Simulation summary

| formula | symmetry | theory | result |
|---|---|---|---|
| AgNi3Pd | C2/c, No. 15 | r2SCAN meta-GGA | net magnetic moment μ 0.50 μB/atom |
| La3YAs4 | Cmmm | HSE06 hybrid DFT | formation energy -1.80 eV/atom |